Computed values

Formula & Symmetry & System & Functional & Remark & Arrhenius activation energy of the b-axis net-transport diffusion coefficient (not the tracer one) of Cu at 300 °C [eV] & log₁₀(D$_{b}$ / cm² s⁻¹) for net Cu transport at 100 °C (non-tracer) & log₁₀(D$_{b}$ / cm² s⁻¹) for net Cu transport at 300 °C (non-tracer) & log₁₀(D$_{b}$ / cm² s⁻¹) for net Cu transport at 400 °C (non-tracer) \\
\hline
orthorhombic Cu$_{3}$Al & Pmmn, no. 59 & 0.2 at.% Cu excess, a < b & PBEsol + transition-state theory with r²SCAN vibrations & the same calculation in r2SCAN missed its lab check on diffusion in compounds; leaves out a mechanism that could be faster; a lower path may exist & 1.98 & -27.4 & -18.1 & -15.5 \\